Computed values

Formula  Space group  Functional  Shear modulus of elasticity [GPa]  Tensile modulus [GPa]
Cu2GaAlSe2S2  C2  r²SCAN  35  91
rhombohedral Al₂S₃  R3̄c  r2SCAN+rVV10  60  153